Calculated properties

compound, case, theory, remark, "O 1s core-level binding energy (CLBE, from the surface's pre-adsorption vacuum level, aligned to one measured peak) [eV]", binding energy offset of the oxygen 1s photoemission peak from the substrate's own peak [eV]
amorphous SiO2 with 4.1 OH per nm², "surface O atom (bonded to Si, and to Mo of the adsorbate; 0.4 Å below the adsorbate-free surface's top heavy atom) beside the adsorbed product of the step O-H* + O-MoCl4* → (O)2MoCl3* + HCl (earlier: MoCl5 binds at O-H and loses Cl as HCl), coverage 0.69 per nm²", PBEsol ΔSCF on r²SCAN+rVV10 geometries, "its lab check passed, but had no case like this; one small patch, and a learned potential made the glass; the surface is metastable, as it has a lower form; the product may have lower forms", 538.00, -0.16
amorphous HfO2 with 6.7 OH per nm², "surface O atom (bonded to H and Hf, and to Hf of the adsorbate; donating an H bond to O; 2.7 Å below the adsorbate-free surface's top heavy atom) beside the adsorbed product of the step O-H* + O-HfCl3* → (O)2HfCl2* + HCl (earlier: HfCl4 binds at O-H and loses Cl as HCl), coverage 0.84 per nm²", PBEsol ΔSCF on r²SCAN+rVV10 geometries, "its lab check passed, but had no case like this; one small patch, and a learned potential made the glass; the product may have lower forms", 535.57, 1.06